Computed values

Sr4MnSn3O12 [Im-3m] / r2SCAN+U / site-averaged Mn spin moment (incl. induced contributions): 3 μ_B